Simulation summary

3C-SiC (space group F-43m, No. 216), N interstitial defect (N_i), uncharged, spin moment 1 μ_B per defect, 1e20 defects per cm³ | HSE06 (partly with r2SCAN force constants) + T-matrix and Boltzmann transport (remark: the same calculation in r2SCAN missed its lab check; leaves out scattering by the defect's spin or reorientation; may not be converged in the phonon mesh; from a small supercell, whose images affect the defect strongly) | suppression of the phonon thermal conductivity at room temperature 55 % | defect-induced thermal resistivity at room temperature 2.2 m K/kW